Computed values

PBE+D3 run on ordered Mg0.5Zn0.5O (space group R-3m, no. 166), neutral Li in an interstitial position, relative to the pure elements, supercell of 28 atoms (remark: doubtful: it includes the strain energy of another functional's geometry) finished: energy of formation = 2.41 eV
PET-OMat-S (machine-learned potential) run on Be12Ta (space group C2/m), neutral Be vacancy (12-fold site), 26-atom cell, Be-rich finished: energy of formation = 1.59 eV
SCAN run on gahnite (zinc aluminate), neutral Al on the Zn site, relative to the pure elements, supercell of 28 atoms (remark: doubtful: it includes the strain energy of another functional's geometry) finished: energy of formation = -0.14 eV
AM05 run on Cd5S2Se2Te (space group I-4m2, no. 119), neutral vacancy on the Cd sublattice (next to 4 S), relative to the pure elements, supercell of 30 atoms (remark: doubtful: it includes the strain energy of another functional's geometry) finished: energy of formation = 3.64 eV
DFT (r2SCAN) run on Al6N5P (space group P3m1, no. 156), neutral vacancy on the N sublattice (site 5 of 5), relative to the pure elements, supercell of 36 atoms (remark: doubtful: it includes the strain energy of another functional's geometry) finished: energy of formation = 6.52 eV
DFT (PBE) run on SrTiO3 (strontium titanate) (space group Amm2, no. 38), neutral vacancy on the O sublattice (5-fold site), relative to the pure elements, supercell of 30 atoms finished: energy of formation = 5.28 eV
DFT (r2SCAN) run on MgHgSeTe (space group R3m, no. 160), neutral H in an interstitial position, relative to the pure elements, supercell of 28 atoms (remark: doubtful) finished: energy of formation = 1.56 eV
vdW-DF-cx run on ordered W0.75Mo0.25Se2 (space group P-6m2, no. 187), neutral vacancy on the Se sublattice (site 2 of 4), relative to the pure elements, supercell of 36 atoms (remark: doubtful: it includes the strain energy of another functional's geometry) finished: energy of formation = 3.06 eV
LAK run on FeSi-type AlPt, neutral Al on the Pt site, 32-atom supercell, Pt-rich conditions (remark: doubtful: it includes the strain energy of another functional's geometry) finished: energy of formation = 4.17 eV
DFT (LDA) run on Mg2Cu3Ag (space group R-3m, no. 166), neutral Cu on the Ag site, relative to the pure elements, supercell of 24 atoms finished: energy of formation = -0.07 eV
DFT (PBE) run on SiGe3S8 (space group C2), neutral S vacancy (site 2 of 4), 24-atom cell, from the pure elements finished: energy of formation = 1.76 eV
PBE+D3(BJ) run on La4BiSb3 (space group Pm-3m, no. 221), neutral Bi on the Sb site, relative to the pure elements, supercell of 32 atoms (remark: doubtful: it includes the strain energy of another functional's geometry) finished: energy of formation = 0.37 eV